At the PBE0-D3(BJ) level, gaseous Ag(iPr-fmd) (iPr-fmd: N,N'-diisopropylformamidinato) shows a coordination bond length Ag-N, central atom to ligand of 2.267 Å, an IAO partial charge of the central Ag atom of 0.61 e and a Bader charge of the central Ag atom of 0.56 e.

According to PBE0-D3(BJ), gaseous Ag(NMe2) has a coordination bond length Ag-N, central atom to ligand of 2.063 Å, an IAO partial charge of the central Ag atom of 0.43 e and a Bader charge of the central Ag atom of 0.38 e.